Computed values

amorphous Si3N4 with 4.3 NH2 and 4.3 NH per nm², MoO2Cl2 adsorbed on a full inhibitor layer of butyltrihydroxysilane (bound by Si(nBu)(OH)3 + NH2* → SiC4H11O3* + NH3; 3.4 per nm²), 1.16 nm² cell by HSE06-D3(BJ)//r2SCAN+rVV10 (remark: not checked against measurements; one patch of a glass that a learned potential made; the slab has a lower form) => molecular adsorption energy, E(surface + molecule) − E(surface) − E(molecule) -0.58 eV
gaseous OsO2Cl, name: chlorodioxoosmium by binary-encounter-Bethe (BEB) theory on Hartree-Fock orbitals with an ωB97M-V threshold (remark: not checked against measurements; Hartree-Fock's electronic state may differ from DFT's) => peak value of the total electron ionisation cross-section Q_ion 9.29 Å², incident electron energy at maximum ionization cross section 88 eV
clean ruthenium (0001) surface, methoxo(methyl)bis(methylcyclopentadienyl)hafnium adsorbed on a full inhibitor layer of butylphosphonic acid (bound by BuPO3H2 → PC4H10O3* + ½ H2; 5.7 per nm²), 1.57 nm² cell by transition-state theory on r2SCAN+rVV10 (remark: not checked against measurements; the reference layer relaxed to a lower form; with estimated vibrations) => lg(k_des/s⁻¹), molecular desorption, T = 150 °C 12.1
SiC (silicon carbide) (F4̄3m), coherent twin boundary on (111), a rotation twin by PBEsol on r2SCAN geometries (remark: not checked against measurements) => planar fault energy -14.0 mJ/m²
In solute at a Σ17 [001](410) symmetric tilt GB in fcc Cu, substituting for Cu 1.1 Å from the boundary plane, one solute atom per 0.79 nm² by r²SCAN (remark: this method missed its lab check) => dopant or impurity segregation energy, bulk Cu substitutional site as zero (negative if trapped) -0.30 eV
HF adsorbed on Si0.5Ge0.5(100)-(2×1), with one H on each dimer atom, coverage 0.82 per nm², intact by r2SCAN+rVV10 (remark: not checked against measurements; one random arrangement of the alloy) => E_ads (negative for stable adsorption) -0.24 eV
HfPdGe (P2₁/m), r2SCAN structure, axes b < a < c by r2SCAN + spin-orbit coupling + Boltzmann transport with a constant mean free path (remark: the same calculation in r2SCAN missed its lab check; so anisotropic that a polycrystal's value can lie far from the mean) => ordinary R_H at 295 K (low-field limit, directional average, negative if electron-like) 9.73 ×10⁻¹⁰ m³/C
CH₂NH on Al/Rh-terminated RhAl(110) by rev-vdW-DF2 => adsorption-induced change in zero-point energy 0.06 eV, q_ads (Bader) -0.75 e, ΔΦ (after minus before adsorption) at one adsorbate per 1.01 nm² -0.42 eV, upper end of the adsorbate's harmonic vibrational spectrum 3337 cm⁻¹